Calculated properties

| Formula | Space group | System | Method | Result |
|---|---|---|---|---|
| rock-salt stannous selenide | Fm-3m, no. 225 | (110) slab, 6.3 Å thick film | SCAN | surface energy γ 0.53 J m-2 |
| HfZrN2 | P4/mmm, no. 123 | (110) slab, 4.5 Å thick film | DFT (PBE) | work function φ 2.51 eV |
| LaIrGe3 | I4mm, no. 107 | Ir_Ge× center (4-fold site), calculated in a cell of 25 atoms | DFT (PBE) | average nearest-neighbor outward relaxation at the defect site -0.043 angstrom; largest displacement magnitude among host-lattice atoms 0.189 angstrom |
| SbAs7S12 | Pm, no. 6 | - | GLLB-SC | electron effective mass 0.38 m0 |